formula & functional & remark & log10 of an upper bound on the high-pressure rate constant in s⁻¹ at 200 °C & log10 of an upper bound on the high-pressure rate constant in s⁻¹ at 300 °C & log10 of an upper bound on the high-pressure rate constant in s⁻¹ at 400 °C \\
\hline
gas-phase reaction MoCl2(OiPr)3 → MoCl(OiPr)3 + Cl & a collision-limit estimate on ωB97M-V//PBE0-D3(BJ) & not checked against measurements & -13.6 & -8.4 & -4.6 \\
gas-phase reaction Ti(NCO)(NMe2)3 → Ti(NMe2)3 + NCO & a collision-limit estimate on CCSD(T)//PBE0-D3(BJ) & not checked against measurements & -36.1 & -26.5 & -19.8 \\
the gas-phase reaction [ZnMe(NEtMe)]2 → 2 ZnMe(NEtMe) & a collision-limit estimate on r2SCAN-D4//PBE0-D3(BJ) & not checked against measurements & 5.9 & 8.4 & 10.1 \\
gas-phase reaction Co(CO)3(NO) → Co(CO)3 + NO & a collision-limit estimate on PBE0-D3(BJ) & not checked against measurements; the functionals disagree widely & -1.0 & 2.5 & 4.9 \\